DFT results

crystal, symmetry, functional, result, expt.
TiPtCu2, P21/m, r²SCAN, mass per unit volume 11.29 g/cm³; energy above the convex hull of competing phases -7 meV/atom; cohesive energy 5.06 eV per atom; DOS at E_F 0.33 per eV per atom, -
ScWGe2, I4/mmm, r²SCAN, mass per unit volume 9.42 g/cm³; energy above the convex hull of competing phases 406 meV/atom; cohesive energy 4.98 eV per atom; DOS at E_F 0.44 per eV per atom, -
HfTc₃O₈, No. 8, r²SCAN, mass per unit volume 7.30 g/cm³; cohesive energy 6.09 eV per atom, -
AgGaSn2Bi4, I4/mmm, r2SCAN+rVV10, mass per unit volume 9.15 g/cm³; energy above the convex hull of competing phases 174 meV/atom; cohesive energy 2.75 eV per atom; DOS at E_F 0.51 per eV per atom, -
Zn3RuO4, I4/mmm, r²SCAN, mass per unit volume 7.56 g/cm³; energy above the convex hull of competing phases 321 meV/atom; cohesive energy 3.89 eV per atom, -
GeSb2S7, P-421m, r2SCAN+rVV10, mass per unit volume 3.13 g/cm³; energy above the convex hull of competing phases 251 meV/atom; cohesive energy 3.15 eV per atom, -
Y4Zn3In, R-3m, r²SCAN, mass per unit volume 5.84 g/cm³; energy above the convex hull of competing phases 17 meV/atom; cohesive energy 3.36 eV per atom; DOS at E_F 0.86 per eV per atom, -
ZnNi₂O₄, No. 88, r2SCAN+U, mass per unit volume 5.95 g/cm³, -
NiAlAsSe, P3m1, r2SCAN+rVV10, mass per unit volume 5.23 g/cm³; energy above the convex hull of competing phases 146 meV/atom; cohesive energy 4.11 eV per atom; DOS at E_F 0.22 per eV per atom, -
Pt₂TeSe₄, No. 147, r2SCAN+rVV10, mass per unit volume 8.68 g/cm³; energy above the convex hull of competing phases 30 meV/atom; cohesive energy 4.00 eV per atom; DOS at E_F 0.04 per eV per atom, -
CoGaSb₂, No. 8, r2SCAN+rVV10, mass per unit volume 7.46 g/cm³; energy above the convex hull of competing phases 167 meV/atom; cohesive energy 3.42 eV per atom; DOS at E_F 0.42 per eV per atom, -
LiAlMo₄O₈, No. 26, r2SCAN+U, mass per unit volume 5.57 g/cm³; energy above the convex hull of competing phases 46 meV/atom, -
Ru₂As, No. 62, r2SCAN+rVV10, mass per unit volume 11.12 g/cm³; cohesive energy 5.58 eV per atom; DOS at E_F 0.589 per eV per atom, -
Cs₄MnW₄Tc₃O₁₈F₆, No. 1, r2SCAN+U, mass per unit volume 5.93 g/cm³; DOS at E_F 0.066 per eV per atom, -
Zr₅FeAu₂, No. 69, r²SCAN, mass per unit volume 9.34 g/cm³; energy above the convex hull of competing phases 114 meV/atom; cohesive energy 5.27 eV per atom; DOS at E_F 0.95 per eV per atom, -
RhZrSbSe₅, No. 12, r2SCAN+rVV10, mass per unit volume 6.11 g/cm³; energy above the convex hull of competing phases 89 meV/atom; cohesive energy 4.31 eV per atom; DOS at E_F 0.27 per eV per atom, -
Au5SbS4, Cmc21, r2SCAN+rVV10, mass per unit volume 9.46 g/cm³; energy above the convex hull of competing phases 155 meV/atom; cohesive energy 3.39 eV per atom; DOS at E_F 0.04 per eV per atom, -
Zr₂MoN₃, No. 189, r²SCAN, mass per unit volume 7.20 g/cm³; energy above the convex hull of competing phases 84 meV/atom; cohesive energy 6.65 eV per atom; DOS at E_F 0.29 per eV per atom, -
Mn₂CoSi₃, No. 193, r²SCAN, mass per unit volume 5.85 g/cm³; energy above the convex hull of competing phases 157 meV/atom; cohesive energy 4.44 eV per atom; DOS at E_F 0.46 per eV per atom, -
LaCr₃Sn, No. 11, r²SCAN, mass per unit volume 6.52 g/cm³; energy above the convex hull of competing phases 181 meV/atom; cohesive energy 3.72 eV per atom; DOS at E_F 0.54 per eV per atom, -
K₂GeSi₃O₉, No. 176, r²SCAN, mass per unit volume 3.32 g/cm³; cohesive energy 5.64 eV per atom, -
Sc₂VON₂, No. 164, r²SCAN, mass per unit volume 4.85 g/cm³; energy above the convex hull of competing phases 52 meV/atom; cohesive energy 6.50 eV per atom, -
ZrMoGa₃, No. 2, r²SCAN, mass per unit volume 7.81 g/cm³; energy above the convex hull of competing phases 87 meV/atom; cohesive energy 4.34 eV per atom; DOS at E_F 0.34 per eV per atom, -
Sc₅Pt₂, No. 15, r²SCAN, mass per unit volume 6.69 g/cm³; energy above the convex hull of competing phases 39 meV/atom; cohesive energy 5.35 eV per atom; DOS at E_F 1.33 per eV per atom, -
Li₃O, No. 148, r²SCAN, mass per unit volume 1.03 g/cm³; energy above the convex hull of competing phases 100 meV/atom; cohesive energy 3.28 eV per atom; DOS at E_F 0.09 per eV per atom, -
NbV₂Se₂, No. 147, r2SCAN+rVV10, mass per unit volume 6.37 g/cm³; energy above the convex hull of competing phases 519 meV/atom; cohesive energy 4.74 eV per atom; DOS at E_F 0.47 per eV per atom, -
ordered InSe₀.₅S₀.₅, No. 156, optB86b-vdW, mass per unit volume 4.36 g/cm³; energy above the convex hull of competing phases 122 meV/atom, -
Ru₂MnSn, No. 225, r²SCAN, mass per unit volume 10.44 g/cm³; energy above the convex hull of competing phases -90 meV/atom; cohesive energy 4.99 eV per atom; DOS at E_F 0.61 per eV per atom, -
Hf₃O₄H₄, No. 59, r²SCAN, mass per unit volume 10.17 g/cm³; energy above the convex hull of competing phases 82 meV/atom; cohesive energy 5.78 eV per atom, -
LuFeO₃, No. 185, r2SCAN+U, mass per unit volume 7.69 g/cm³, "LuFeO3 (Pnma): density 8.46 g/cm³ (single crystal, X-ray density, X-ray diffraction)"
SiO2, I-42d, r²SCAN, mass per unit volume 2.24 g/cm³; energy above the convex hull of competing phases 6 meV/atom; cohesive energy 6.44 eV per atom, "SiO2 (amorphous, fused quartz glass): density 2.2 g/cm³ (293 K); SiO2 (quartz, P3121): cohesive energy 1851 kJ/mol (0 K)"
orthorhombic chromium vanadate, No. 63, r2SCAN+U, mass per unit volume 4.01 g/cm³; energy above the convex hull of competing phases -6 meV/atom, -